DFT results

Interstitial Fe in diamond-cubic Ge in Fd-3m (at the measured lattice, charge +1, spin 3/2, about C3v symmetry, nucleus: Ge with 4 Ge at 2.43 to 2.44 Å, 4.99 Å from the atom with the most spin) was studied in r2SCAN on HSE06 geometries (remark: the isotropic part lacks core polarization), where its a_iso(⁷³Ge) equals -2.33 MHz and its ⁷³Ge axial hyperfine parameter b (defined by A∥ = a + 2b) equals -0.55 MHz.
Within HSE, F on O's site next to Y on Ge's site in α-quartz GeO2 in P3121 (charge +1, spin 1/2, about C1 symmetry, nucleus: Ge with 4 O at 1.73 to 1.74 Å, 4.41 Å from the atom with the most spin) (remark: the isotropic part lacks core polarization) is found to have an a_iso(⁷³Ge) of 0.78 MHz and a ⁷³Ge axial hyperfine parameter b (defined by A∥ = a + 2b) of -0.02 MHz.